First-principles data

- alpha-GaN, $\mathrm{Sb_{N}}$ defect, charge +1, spin 1/2, about C1 symmetry, nucleus: Ga with 3 N at 1.91 to 1.94 Å and 1 Sb at 2.42 Å, 2.42 Å from the atom with the most spin: PBEsol on HSE06 geometries (remark: the isotropic part lacks core polarization) ⁶⁹Ga isotropic hyperfine coupling -20.5 MHz, ⁶⁹Ga anisotropic hyperfine parameter b (A∥ = a + 2b) 10.0 MHz